DFT results

* an interstitial O2 molecule in amorphous InGaZnO4 (cooled at 270 K/ps), at a site beside a void where it rests at charge 0 as a triplet O2 molecule, with O bonded to no metal, and O bonded to In at 2.52 Å: DD-PBE0 (remark: a learned potential made the glass; not checked against measurements, and a related check on crystals missed; one site in one model) charge-state transition level (0/2−) under the CBM 0.84 eV, charge-state transition level (0/−) under the CBM 1.10 eV, charge-state transition level (−/2−) under the CBM 0.57 eV